Simulation summary

1. NaGdTiO4 (Pbcm): PET-OMat corrected by r2SCAN, by classical dynamics Na diffusion activation energy E_a (2% of Na sites vacant, MD with a DFT-corrected MLIP) 0.49 eV